* adsorbed layer of SiH3 on Si-terminated NbSi2(10-12), A = 1.53 nm²: rev-vdW-DF2 (remark: not checked against measurements; at best metastable in rev-vdW-DF2) E_f per adsorbate at 9.8 nm⁻² (average, referenced to SiH4(g) and H2(g)) -0.13 eV